Computed values

crystal; symmetry; case; method; remark; result
monoclinic Al2Ga2PAs2Sb; Cm; -; DFT-PBEsol; -; "average nearest-neighbor distance around Ga (CN = 4) 2.465 Å; average nearest-neighbor distance around Al (CN = 4) 2.505 Å"
CoAl7; P2/m; (110) surface, 9.6 Å film; PET-OMat-S (machine-learned potential); -; surface energy 0.63 J m⁻²
tetragonal Ca3LaIn4; I-4m2; -; PET-OMat-S (machine-learned potential); -; bulk modulus B0 37 GPa
hexagonal Pt6SiGe2; P-6; -; DFT-PBE; -; average volume per atom 15.6 Å³/atom
hexagonal RbSrCO3F; P-6m2; (11-20) facet, d_slab = 7.9 Å; DFT (r2SCAN); -; surface energy 0.52 J m⁻²
rhombohedral Mo3CP2; R32; B_C center, substitution level 1/4; DFT (r2SCAN); -; substitution energy -0.90 eV
monoclinic In5Al3P2Sb6; Pm; -; PET-OMat-S (machine-learned potential); -; "shear modulus (VRH average) 23.69 GPa; isotropic Young's modulus in the Voigt–Reuss–Hill (VRH) scheme 60.41 GPa; frequency of the highest optical mode at Γ in the computed cell 371.0 1/cm; Poisson's ratio (Voigt–Reuss–Hill average) 0.275; calculated Vickers hardness (empirical relation) 3.577 GPa; polycrystalline longitudinal sound velocity 3.983 km/s"
monoclinic Sn3S2Se4; Cm; -; r2SCAN+rVV10; doubtful: it includes the strain energy of another functional's geometry; formation energy from the elements -0.47 eV atom⁻¹
ZrO2; P42/nmc; F substituting for O, 1 in 16; DFT-PBEsol; -; substitution energy 1.62 eV
trigonal SnSi5C6; P31m; Fe_Si center (site 2 of 2), substitution level 1/15; DFT (r2SCAN); -; "total magnetic moment per cell 4 μ_B; largest local magnetic moment (spin contribution) 3.304 μ_B"
PtPdGeSi; Pmn21; (100) surface, 5.4 Å film; DFT-PBEsol; -; WF 4.71 eV
TiTa2Si6; C222; (001) surface, 13.1 Å film; DFT-PBE; -; density of electronic states g(E) within roughly 0.2 eV on either side of the Fermi level 0.578 states/eV per atom